DFT results

| Compound | Symmetry | Case | Theory | Result |
|---|---|---|---|---|
| BaCsF3 | No. 161 | - | G0W0+BSE | 589 nm refractive index with excitonic contributions included 1.542 |
| Ag2Au2O4PbSn | No. 5 | - | DD-r²SCANH | calculated minimum vertical band gap 1.994 eV |
| AsB5P2Sb2 | No. 160 | - | r²SCAN | heat of formation 0.05 eV per atom |
| CuNiRu | No. 107 | - | TM | near-Fermi-level density of states (DOS, window half-width ≈ 0.2 eV) 1.251 states/eV per atom; average vF 2.835 10⁵ m/s |
| Ta2Nb3CN4 | P-6m2 | - | GGA-PBEsol | near-Fermi-level density of states (DOS, window half-width ≈ 0.2 eV) 0.294 states/eV per atom; isotropic shear modulus μ (Hill approximation) 215.4 GPa; Young's modulus E in the Hill approximation 532.2 GPa; C11 590.5 GPa; C12 228.5 GPa; C13 141.1 GPa |
| D03 AlCu3 | - | - | AM05 | near-Fermi-level density of states (DOS, window half-width ≈ 0.2 eV) 0.267 states/eV per atom; average vF 11.72 10⁵ m/s |
| C4CaY | No. 65 | +3% uniaxial deformation along [001], cell otherwise fixed | r²SCAN | lowest optical phonon frequency at Γ (imaginary shown as negative) 98.49 cm⁻¹ |
| AlPdTi | No. 194 | +2% isotropic strain within the (0001) plane | OFR2 | near-Fermi-level density of states (DOS, window half-width ≈ 0.2 eV) 0.683 states/eV per atom; strain energy 9.519 meV/atom; ⟨σ∥⟩ (tension positive) 5.460 GPa |
| B20 AlPt | - | - | optB88-vdW | near-Fermi-level density of states (DOS, window half-width ≈ 0.2 eV) 0.221 states/eV per atom |
| Ag3CuNi | No. 8 | under 16 GPa | OFR2 | average volume per atom 13.1 Å³/atom |
| NaScSe2 | No. 122 | - | GGA-PBEsol | average volume per atom 28.7 Å³/atom |
| Z-phase CrNTa | No. 129 | +0.75% isotropic strain within the (001) plane | HSE | lowest optical phonon frequency at Γ (imaginary shown as negative) 111.8 cm⁻¹ |